Calculations on the metathesis reaction SiH₂Br₂ + BH₃ → SiH₃Br + BH₂Br in the gas phase with CCSD(T)//ωB97X-D3(BJ) (remark: not checked against measurements; its basis overbinds saddles with such heavy atoms, so the barrier is probably too low) yield an enthalpy of activation at 298 K (singlet pathway, from separated reactants) of 47.7 kJ mol⁻¹.
With HSE06-D3(BJ)//r2SCAN+rVV10, we obtain for the reaction Sn(NH2)3* + F* → Sn vacancy + SnF(NH2)3(g) at a top Sn atom (originally bonded to 6 F) on (001) facet of SnF₄ (periodic surface cell, 1.65 nm² in area) (remark: not checked against measurements) a desorption energy (E_des) of the etch product of 5.38 eV.
Calculations on the metathesis reaction NbBr₅ + BCl₃ → NbBr₄Cl + BBrCl₂ in the gas phase with PBE0-D3(BJ)//ωB97X-D3(BJ) (remark: not checked against measurements) yield a ΔHTS (298 K, singlet, step 1 of 2, vs. separated reactants) of 2.0 kJ mol⁻¹.
With r²SCAN, we obtain for a Zn atom (bonded to 4 O; 3.73 Å from the defect) at an O vacancy (charge 0; the missing O was bonded to 2 In and 2 Zn; nearest metals In at 1.2 Å, Zn at 2.0 Å, In at 2.5 Å, Zn at 2.7 Å and Zn at 3.6 Å) in amorphous oxide of In and Zn in the atomic ratio 1:5 (remark: not checked against measurements; a learned potential made the glass; with the core hole its sign may differ) an initial-state chemical shift of the Zn 1s binding energy from its mean in the defect-free film of -0.19 eV and a Zn 1s binding energy shift in the initial-state approximation, relative to the same atom without the defect of 0.00 eV.